DFT results

According to r2SCAN+rVV10, the reaction O(g) → O(surface) on O/Pd(111) with 22.9 O atoms nm⁻² adsorbed on the originally clean surface (simulation cell with a 0.79 nm² cross-section parallel to the surface) (remark: this method missed its lab check; a rebuilt layer, which a real surface needn't reach; its electronic state is in doubt; r2SCAN+rVV10's magnetism here may be an artefact) has an average reaction energy from zero to this coverage of -3.67 eV.

According to HSE06//r2SCAN+rVV10, the reaction HCl(g) → HCl(surface, split or whole) on GaN(0001) with every outermost Ga singly capped (OH:H2O = 3:1), after adsorptive uptake of 5.7 HCl nm⁻² (simulation cell with a 1.05 nm² cross-section parallel to the surface) (remark: not checked against measurements; a rebuilt layer, which a real surface needn't reach; the polar slab has an unscreened field; the starting surface has a lower form) has an average reaction energy from 3.8 per nm² to this coverage of -0.70 eV.